DFT results

At the r²SCAN+rVV10 with independent particles and HSE06's gap level, CdZn2O3 in Imm2 (gap: HSE06, wavelength: 589, thickness: 500) shows a spread of the onset of absorption between polarisations of 0.01 eV, an absorption coefficient at 589 nm of 9.46 per μm, a limiting solar efficiency of a film 500 nm thick of 28.5 % and an electronic permittivity by independent particles of 4.51.